First-principles data

DFT-PBEsol run on tetragonal PtH4 (No. 109), biaxially strained by -2% in the (001) plane (remark: without LO-TO splitting) finished: highest zone-center phonon = 2293 cm-1